DFT results

CaFe4As12 [Im-3]
functional: r²SCAN
states at the Fermi level per eV per atom of its element (Ca 3d): 0.15
states at the Fermi level per eV per atom of its element (Fe 3d): 0.81
states at the Fermi level per eV per atom of its element (As 4s): 0.016
states at the Fermi level per eV per atom of its element (As 4p): 0.16

SrPd₅Ge₃ [Cmcm, no. 63]
functional: r²SCAN
states at the Fermi level per eV per atom of its element (Sr 4d): 0.35
states at the Fermi level per eV per atom of its element (Pd 4d): 0.25
states at the Fermi level per eV per atom of its element (Ge 4s): 0.056
states at the Fermi level per eV per atom of its element (Ge 4p): 0.49

PrOsPO [P4/nmm, no. 129]
functional: r²SCAN
states at the Fermi level per eV per atom of its element (Pr 5d): 0.058
states at the Fermi level per eV per atom of its element (Os 5d): 0.51
states at the Fermi level per eV per atom of its element (P 3p): 0.090
states at the Fermi level per eV per atom of its element (O 2p): 0.014

Zr₂GaN [P6₃/mmc, no. 194]
functional: r²SCAN
states at the Fermi level per eV per atom of its element (Zr 4d): 0.47
states at the Fermi level per eV per atom of its element (Ga 4s): 0.009
states at the Fermi level per eV per atom of its element (Ga 4p): 0.18
states at the Fermi level per eV per atom of its element (N 2p): 0.049